First-principles data

crystal & symmetry & theory & bulk modulus B [GPa] \\
\hline
La4PtAg intermetallic & #216 & r2SCAN meta-GGA & 47 \\